Computed values

an antiparallel bilayer of H-WTe2 on PtS2 midway between AbC AcA and AbC BaB stacking, sites lettered from the bottom, anions in capitals, strained to a common lattice by HSE06-D3(BJ) on r2SCAN+rVV10 geometries (remark: not checked against measurements; sensitive to the layer spacing, which this method didn't relax) -> energy relative to AbC AcA stacking 62.59 meV per unit cell